Calculations on PaMnH6 (R-3m) with r2SCAN yield a valence-band separation E$_{v1}$ − E$_{v2}$ of 0.32 eV.
Calculations on Br$_{8}$CdGe$_{3}$ (R$\bar{3}$m) with r2SCAN+rVV10 yield a valence-band separation E$_{v1}$ − E$_{v2}$ of 0.00 eV.
Calculations on CuS$_{3}$Sb (R$\bar{3}$) with r2SCAN+rVV10 yield a valence-band separation E$_{v1}$ − E$_{v2}$ of 0.00 eV.
Calculations on Cu2MgSn3S8 (R-3m) with r2SCAN yield a valence-band separation E$_{v1}$ − E$_{v2}$ of 0.00 eV.